crystal; symmetry; theory; result
ZrGeSi₂N₄O₂; P1; DFT (PBEsol); average bond length from Zr to its 4 closest atoms 2.029 Å
HfZrSn₂Se₈; C2; DFT (PBEsol); "average bond length from Zr to its 4 closest atoms 2.534 Å; average bond length from Hf to its 4 closest atoms 2.517 Å"
CuHfZr; C2/m; DFT (PBEsol); "average bond length from Zr to its 4 closest atoms 2.803 Å; average bond length from Hf to its 4 closest atoms 2.731 Å"
CuZr₂; C2/m; DFT (PBEsol); average bond length from Zr to its 4 closest atoms 2.784 Å
ZrSiO4; P2; DFT (r2SCAN); average bond length from Zr to its 4 closest atoms 1.972 Å